DFT results

[transition-state theory on r²SCAN+rVV10] methylated amorphous SiO₂ with 2.8 × 10¹⁴ Si-CH₃/cm² and 1.4 × 10¹⁴ OH/cm² (SiOCH model), reaction OH* + BuNH2 → C4H10N* + H2O (BuNH2 = butylamine), 10 Pa gas pressure, 1.45 nm² cell (remark: this method missed its lab check on sticking probabilities; one patch of a glass that a learned potential made; the slab may have a lower form): Arrhenius activation energy of the reaction from the adsorbed state (250 °C) = 1.46 eV, log10 of the prefactor of the reaction from the adsorbed state in s⁻¹ (250 °C) = 12.5, log10 of the rate constant of the reaction from the adsorbed state in s⁻¹ (250 °C) = -1.6, log10 of the reverse rate constant in s⁻¹ (250 °C) = 4.7, log10 of the reaction probability per collision (250 °C) = -10.4